Crystal, Symmetry, Case, Theory, Remark, "log₁₀ Keq for the pairing reaction X + Y ⇌ XY at 100 °C (dilute limit, concentrations normalized per host atom)", "log₁₀ Keq for the pairing reaction X + Y ⇌ XY at 400 °C (dilute limit, concentrations normalized per host atom)"
copper, Fm3̄m, "substitutional Ru-F pair (both on Cu sites), 108-site supercell", RPBE on rescaled r2SCAN geometries, "not checked against measurements; only an order of magnitude, with no vibrational entropy", 0.7, 0.5